DFT results

MACE-MPA-0 (machine-learned potential) run on LaCu2BiO2Se2 in P4mm, #99, +0.5% biaxial strain in the (100) plane finished: cell volume per atom = 18 A^3/atom
SevenNet-0 (machine-learned potential) run on MnZnSn in P4/nmm, #129 (remark: not the ground state) finished: cell volume per atom = 18 A^3/atom
MACE-MPA-0 (machine-learned potential) run on SrGaSi in Pmmm, #47 finished: cell volume per atom = 24 A^3/atom
GFN1-xTB (tight binding) run on CuPt-ordered In0.5Al0.5P in R3m, #160 finished: cell volume per atom = 24 A^3/atom
r²SCAN run on CaAg2As2 in P-3m1, #164 finished: cell volume per atom = 22 A^3/atom
AM05 run on Zr3Ti6CN2 in C2/m, #12 finished: cell volume per atom = 15 A^3/atom
r²SCAN run on Mg2CdSnTe4 in P2/m, #10 finished: cell volume per atom = 28 A^3/atom
MACE-MPA-0+D3(BJ) (machine-learned potential) run on BiAsSe3 in R3m finished: cell volume per atom = 25 A^3/atom